## Lu-Ni-Be compound Lu2Ni8Be9 (space group R-3m)
r²SCAN results
formation energy from the elements: -0.34 eV/atom

## sodium uranium technetium oxide Na2UTcO6 (space group P21/c)
r²SCAN+U results
formation energy from the elements: -2.47 eV/atom

## copper zinc gallium sulfide Cu2ZnGa2S5 (space group C2221)
r²SCAN results
formation energy from the elements: -0.76 eV/atom

## ScCuSi (space group P63/mmc)
r²SCAN results
formation energy from the elements: -0.66 eV/atom

## BLiNa2O3 (space group P21/m)
r²SCAN results
formation energy from the elements: -2.22 eV/atom

## barium cerium europium oxide BaCe2EuO6 (space group R3)
r²SCAN results
formation energy from the elements: -3.42 eV/atom

## Pr-Mg-Pt compound PrMg5Pt2 (space group Immm)
r²SCAN results
formation energy from the elements: -0.66 eV/atom

## aluminum uranium oxide Al2UO6 (space group P-31m)
r²SCAN+U results
formation energy from the elements: -3.27 eV/atom

## FeHMnO4 (space group Pc)
r²SCAN+rVV10 results
formation energy from the elements: -1.73 eV/atom

## S4SiZn2 (space group I-42m)
PBE results
formation energy from the elements: -0.74 eV/atom

## MnO16TeTi6 (space group Pmmm)
r²SCAN+U results
formation energy from the elements: -2.85 eV/atom

## C2Cl3O2Pt2 (space group Cm)
r²SCAN+D4 results
formation energy from the elements: -0.63 eV/atom

## lithium neodymium oxide LiNdO2 (space group P4/mmm)
r²SCAN results
formation energy from the elements: -2.87 eV/atom

## Gd-Fe-Be-Al compound GdFe4Be2Al6 (space group Immm)
r²SCAN results
formation energy from the elements: -0.27 eV/atom

## Rb2S2TeTi (space group C2/m)
HSEsol results
formation energy from the elements: -1.34 eV/atom

## Ba3Ag2AuP3 (space group Cmcm)
r²SCAN+rVV10 results
formation energy from the elements: -0.94 eV/atom